Calculations on gaseous LaMe(OH) (name: hydroxo(methyl)lanthanum) with ωB97M-V//ωB97X-D3(BJ) (remark: not checked against measurements) yield an adiabatic ionisation energy of 5.02 eV.

With r²SCAN ΔSCF on r²SCAN+rVV10 geometries, we obtain for a C atom (bonded to H and 2 C; one of 3 alike) of intact adsorbed pyridine on F/Si(100)-(2×1) (1 ML, one F per dimer atom) (θ = 0.85 nm⁻²) (remark: not checked against measurements; at best metastable, as a reacted form is lower; less sure, as electrons probably drifted into a level that the hole pulls down) a core-level C 1s binding-energy shift (relative to C bonded to H and 2 C in gaseous pyridine, 1.39 and 1.39 Å from its heavy neighbours) of 1.00 eV and a final-state (screening) part of the C 1s shift (relative to C bonded to H and 2 C in gaseous pyridine, 1.39 and 1.39 Å from its heavy neighbours) of -1.63 eV.

With B2GP-PLYP-D3(BJ)//ωB97X-D3(BJ), we obtain for the gas-phase dissociation TaCl3(NEtMe) → TaCl2(NEtMe) + Cl (remark: not checked against measurements; a ground state's spin is unsure) a ΔE_diss(0 K) of 4.71 eV.

Calculations on atomic Cl adsorbed on Al/Ni-terminated NiAl(110) precovered with 6.4 CH per nm² (surface cell area 0.94 nm²) with r²SCAN+rVV10//rev-vdW-DF2 (remark: the same calculation in rev-vdW-DF2 missed its lab check on clean surfaces; the surface itself rearranges; the layer has a lower arrangement that the search missed) yield a binding energy to the surface (negative if bound) of -3.27 eV and a change in adsorption energy relative to the clean surface (positive = weaker binding) of 0.19 eV.

With a collision-limit estimate on ωB97M(2)//PBE0-D3(BJ), we obtain for the gas-phase reaction Ag(hfac)(OH2) → Ag(hfac) + H2O (hfac: hexafluoroacetylacetonato) (remark: not checked against measurements) a maximum possible log10 k∞ at 200 °C, k∞ in s⁻¹ of 10.0, a maximum possible log10 k∞ at 300 °C, k∞ in s⁻¹ of 11.1 and a maximum possible log10 k∞ at 400 °C, k∞ in s⁻¹ of 11.9.

With HSE06, we obtain for a Si atom (bonded to 4 O at 1.60 to 1.65 Å; 3.4 Å from the defect's centre; 2.3 Å into the amorphous SiO2 from the interface) at interstitial H (charge +1; 2.1 Å into the amorphous SiO2 from the interface) in a stack of amorphous HfO2 on amorphous SiO2 (remark: one small model of the interface) an IAO partial charge on Si in the ground state of 1.80 e.

With r²SCAN+rVV10, we obtain for the reaction AlMe3 → AlMe2* + Me* (AlMe3 = trimethylaluminium) at a full inhibitor layer of aniline (bound by aniline → C6H6N* + ½ H2; 1.9 per nm²), less one molecule per cell, on clean Ru(0001) surface (1.57 nm² supercell) (remark: other bonds change too) a reacting Al-C distance at the transition state of 3.45 Å, a reacting Al-Ru distance at the transition state of 2.99 Å and a reacting C-Ru distance at the transition state of 2.17 Å.

Calculations on gaseous Zn(OEt)2 (name: diethoxozinc) with ωB97X-D3(BJ) yield a zero-point energy of 3.823 eV.

Calculations on the reaction Ir(cod)Cp(g) + 13 (CH3)2NNH2(g) → Ir(s) + 13 CH3NCH2(g) + 13 HCN(g) + 43/2 H2(g) (cod: 1,5-cyclooctadiene) with CCSD(T) with measured sublimation enthalpies yield a reaction enthalpy ΔH at T = 298 K of 15.30 eV.

Calculations on the reaction MoO2(acac)* + H2 → MoHO(OH)(acac)* on β-Si3N4(0001) with 6.0 OH and 6.0 NH per nm², carrying the product of O-H* + MoO2(acac)2 → O-MoO2(acac)* + Hacac (1.50 nm² supercell) with rev-vdW-DF2//r²SCAN+rVV10 (remark: not checked against measurements; the slab has a lower form) yield a transition-state energy relative to the adsorbed state of 1.49 eV, a transition-state energy relative to the separated reactants of 1.45 eV and an energy of the adsorbed products relative to the separated reactants of 0.39 eV.

Calculations on an O atom (bonded to 1 In, 1 Ga and 2 Zn; to 2 In and 1 Ga without the defect; 3.56 Å from the defect) at an O vacancy holding one H (charge -1; as H on metal; the missing O was bonded to 1 In and 3 Zn; nearest metals Zn at 1.7 Å, Zn at 1.9 Å, Zn at 2.6 Å, In at 3.1 Å and Ga at 3.3 Å) in amorphous InGaZnO4 with r²SCAN (remark: such values missed their lab check; a learned potential made the glass; metals trap two of the electrons, and in HSE06 such forms are almost never as stable as charge +1) yield a ¹⁷O NMR quadrupolar coupling parameter C_Q of -2.64 MHz and a η (EFG) of 0.86.

With PBE0-D3(BJ)//ωB97X-D3(BJ), we obtain for the gas-phase dissociative ionization e⁻ + SiF2(NH2) → SiF2 + NH2⁺ + 2 e⁻ (remark: not checked against measurements) a thermochemical threshold Eth(0 K) of 13.75 eV.

With r²SCAN+rVV10//rev-vdW-DF2, we obtain for AlClI2 on Al-terminated γ-TiAl(110) (remark: the same calculation in rev-vdW-DF2 missed its lab check on binding energies; the slab's lower magnetic state isn't used) an adsorption free energy in the harmonic approximation at 200 °C and 10 Pa of -0.98 eV, an adsorption free energy in the harmonic approximation at 300 °C and 10 Pa of -0.71 eV and an adsorption free energy in the harmonic approximation at 400 °C and 10 Pa of -0.44 eV.

With r²SCAN+rVV10, we obtain for RuCp2 adsorbed on Si0.5Ge0.5(100), with OH on each dimer's Si and H on its Ge, on alternate sides of the row (undissociated, 0.82 molecules/nm²) (remark: one random arrangement of the alloy) a net atoms-in-molecules (Bader) charge on the adsorbate of 0.05 e and an adsorption-induced vacuum level shift of -0.56 eV.

With transition-state theory on rev-vdW-DF2//r²SCAN+rVV10, we obtain for the reaction O-H* + Hf(NMe2)4 → O-Hf(NMe2)3* + HNMe2 (Hf(NMe2)4 = tetrakis(dimethylamido)hafnium) on monoclinic ZrO2(-111), hydroxylated (4.5 bridging OH per nm²) (1.33 nm² supercell, gas pressure 10 Pa) (remark: this method missed its lab check on sticking probabilities; includes a rearrangement of the surface) an Arrhenius activation energy of the surface reaction starting from the adsorbed state at 250 °C of 0.40 eV and a lg(k/s⁻¹) for the reaction starting from the adsorbed state, 250 °C of 9.4.

With PBEsol, we obtain for Pt2LuB (P6222) (structure optimized with r2SCAN) a resistivity–mean free path product for transport along a, constant-λ approximation of 62.0 ×10⁻¹⁶ Ω m², a resistivity–mean free path product for transport along c, constant-λ approximation of 51.6 ×10⁻¹⁶ Ω m² and a ρλ (constant λ, from direction-averaged σ) of 58.1 ×10⁻¹⁶ Ω m².

With PBEsol (partly with r²SCAN force constants) + T-matrix and Boltzmann transport, we obtain for cobalt replacing boron (Co_B) in c-boron nitride (charge state -1, 3 unpaired electrons, free-carrier scattering neglected) (remark: the same calculation in r2SCAN missed its lab check on dopants that give free carriers; the defect's scattering is probably a little low; leaves out scattering by the defect's spin or reorientation) a κ_lat(300 K) at a defect concentration of 1×10¹⁷ cm⁻³ of 864 W/(m K), a κ_lat(300 K) at a defect concentration of 1×10¹⁸ cm⁻³ of 833 W/(m K), a phononic thermal conductivity at 300 K with 1 × 10¹⁹ defects per cubic centimetre of 690 W/(m K), a lattice heat conductivity for 1 × 10²⁰ defects per cubic centimetre at 300 K of 360 W/(m K) and a kL (300 K, defect conc. 1e21 cm⁻³) of 113 W/(m K).

With PBE0-D3(BJ)/SMD//B3LYP-D4 with no outer waters, we obtain for the aqueous conversion of [Zr(C2H5O2)(OH)3(H2O)] (distorted octahedral, singlet, ligand bound by 1 alcohol O and 1 alcohol OH, protonated at coordinated alcohol O) to [Zr(C2H6O2)(OH)4(H2O)] (octahedral, singlet, ligand bound by 1 alcohol OH, protonated at alcohol O and coordinated alcohol O) (balanced by liquid water; ligand, in any protonation state: ethylene glycol) (remark: not checked against measurements) a standard Gibbs free energy change at 25 °C of 15.6 kJ/mol.

Calculations on the reaction Ru(EtCp)2 → C14H17Ru* + H* (by C-H scission; Ru(EtCp)2 = bis(ethylcyclopentadienyl)ruthenium) at a full inhibitor layer of butylphosphonic acid (bound by BuPO3H2 → PC4H10O3* + ½ H2; 5.4 per nm²), less one molecule per cell, on clean Cu(111) surface (1.48 nm² supercell, gas pressure 10 Pa) with transition-state theory on r²SCAN+rVV10 (remark: not checked against measurements; an unconfirmed saddle; assumes that the H is carried off; the inhibitors move aside, over an unknown barrier; the reference layer relaxed to a lower form; with estimated vibrations) yield a lg(r_net / s⁻¹) per site, competing pathways excluded, T = 150 °C of -24.6, a lg(r_net / s⁻¹) per site, competing pathways excluded, T = 250 °C of -20.0 and a lg(r_net / s⁻¹) per site, competing pathways excluded, T = 350 °C of -16.9.

Calculations on the aqueous half-reaction [MoO(OH)2(H2O)3]⁺ + e⁻ ⇌ [Mo(OH)4(H2O)2] with LC-ωPBE-D3(BJ)/SMD//B3LYP-D4 with no outer waters and a literature proton hydration energy (remark: the same calculation in ωB97M-V/SMD missed its lab check; the method's mean absolute error on like measurements is 0.44 V) yield a standard redox potential (vs. SHE) of -0.30 V.

Calculations on rearranged fluorinated wurtzite ZnO(10-10) with surface F, after 0.7 O/nm² are each replaced by 2 F (1.34 nm² surface cell) with r²SCAN+rVV10 (remark: a rebuilt layer, which a real surface needn't reach) yield a mean net atomic charge (Bader) before modification, surface Zn that gains 1 added F neighbors of 1.35 e, a mean Bader charge of surface Zn bonded to 1 added F, after modification of 1.40 e, an initial average length of the back bonds to fluorine and oxygen left intact by the modification, for surface zinc that binds 1 of the introduced fluorine atoms of 2.017 Å and a mean bond distance ⟨r⟩ after surface treatment for the surviving backbonds to F and O of a surface Zn atom with 1 newly attached F of 2.019 Å.

Calculations on the reaction Mo(HN(CH3)2)N* → MoN* + HN(CH3)2* on Mo/N-terminated β-Mo2N(001) with r²SCAN+rVV10//rev-vdW-DF2 (remark: the same calculation in rev-vdW-DF2 missed its lab check; the program warned about an electronic state) yield an activation energy from the adsorbed reactant of 1.17 eV.

With r²SCAN, we obtain for a single Ru impurity atom in a borosilicate glass of composition four B to 15 Si (net charge -1, Fermi energy at midgap, cell average over ground-state sites) (remark: not checked against measurements; the glass is a bond-switching model) an E_sol vs. bulk Ru of 6.18 eV and a solution energy (atomic Ru reference) of -0.09 eV.

With r²SCAN+rVV10, we obtain for a free-standing (010) slab of monoclinic (P21/c) Hf0.5Zr0.5O2 with 6 cation layers (alternate-plane Hf/Zr ordering, ε_biaxial = -3%, bare surfaces) (remark: the same calculation in HSE06 missed its lab check; the k-mesh can miss a band edge) an ionization energy from the bulk VBM at the surface with the higher vacuum level of 8.37 eV and an IP (bulk VBM, lower-vacuum-level side) of 8.33 eV.

With LAK + Boltzmann transport with a constant mean free path, we obtain for ZnLiGe (P-6m2) (structure optimized with r2SCAN) (remark: not checked against measurements) a relative resistivity change in a transverse magnetic field (orbital effect, averaged over three axes, B times mean free path of 100 T nm) of 1.1 %, a relative resistivity change in a transverse magnetic field (orbital effect, averaged over three axes, B times mean free path of 1000 T nm) of 37 %, a three-axis-averaged longitudinal orbital magnetoresistance at Bλ = 100 T·nm of 0.28 % and a three-axis-averaged longitudinal orbital magnetoresistance at Bλ = 1000 T·nm of 7.5 %.

With r²SCAN + harmonic transition-state theory, we obtain for regular O site near the interface between amorphous InGaZnO4 and amorphous SiO2 on top of it (5.6 Å into the amorphous SiO2 from interface 2, total charge +1, reaction: among the atoms of O-H, a step that breaks O-H and forms O-H) (remark: one path at one site in one model; a more direct path may be much lower; only H's modes are counted, with one too many at the saddle; no tunnelling; not checked against measurements) a hydrogen/deuterium rate ratio of the forward reaction at 125 °C of 2.0 and a hydrogen/deuterium rate ratio of the forward reaction at 400 °C of 1.4.

Calculations on Ni2ZnGe (Fm-3m) with RPBE (remark: not checked against measurements) yield a Sharvin conductance per unit area through the (001) plane of 1.02 ×10¹⁵ S/m², a Sharvin conductance per unit area through the (110) plane of 1.00 ×10¹⁵ S/m², a Sharvin conductance per unit area through the (111) plane of 1.01 ×10¹⁵ S/m² and an orientation-averaged ballistic conductance per unit area of 1.01 ×10¹⁵ S/m².

Calculations on Sb in place of one Al atom 2.3 Å below the Al-terminated θ-CuAl2(001) surface with rev-vdW-DF2 yield a vertical offset of Sb above the highest atoms of the clean substrate of -2.16 Å, a shift of Sb from its lattice site of 0.16 Å, a Sb–Cu NN distance of 2.67 Å, a Sb–Al NN distance of 2.77 Å, a Sb Bader charge of -0.53 e and a maximal displacement magnitude among host atoms of 0.41 Å.

With ωB97M-V without VV10//ωB97X-D3(BJ), we obtain for gaseous CoMe2 (name: dimethylcobalt) a molecular dipole moment of 1.18 D.

With LAK on r²SCAN geometries, we obtain for a Zn atom (neighbours O at 1.90, 1.95 and 1.96 Å; nearest metal Ga at 2.88 Å; 1.91 Å from the defect) at an O vacancy (charge +1; the missing O was bonded to 1 Ga and 3 Zn; nearest metals Ga at 1.8 Å, Zn at 1.9 Å, Zn at 2.4 Å, Zn at 2.4 Å and Zn at 3.3 Å) in amorphous In-Ga-Zn oxide (In:Ga:Zn = 2:1:3) (remark: a learned potential made the glass; it may ionize in a larger cell; this form is never the stable one in HSE06) a l = 0 component of the spin population in the atom's PAW augmentation sphere of 0.029 electrons, a p-electron spin moment of the atom within its PAW sphere of 0.040 electrons and a local d spin magnetization in the PAW sphere of 0.010 electrons.

Calculations on PbAu2Ca2 (P4/mbm) (structure optimized with r2SCAN) with PBEsol yield a resistivity–mean free path product for transport along a, constant-λ approximation of 19.1 ×10⁻¹⁶ Ω m², a resistivity–mean free path product for transport along c, constant-λ approximation of 12.1 ×10⁻¹⁶ Ω m² and a ρλ (constant λ, from direction-averaged σ) of 16.0 ×10⁻¹⁶ Ω m².

With scalar-relativistic CCSD(T), we obtain for an isolated pair of neutral Cl and Pb atoms (lowest electronic state found, relative to the separate atoms) (remark: not checked against measurements) an interaction energy at a separation of 0.4 Å of 3830.7 eV, an interaction energy at a separation of 0.45 Å of 2729.3 eV, an interaction energy at a separation of 0.6 Å of 1140.0 eV, an interaction energy at a separation of 0.7 Å of 679.7 eV, an interaction energy at a separation of 0.8 Å of 412.8 eV and an interaction energy at a separation of 0.9 Å of 258.6 eV.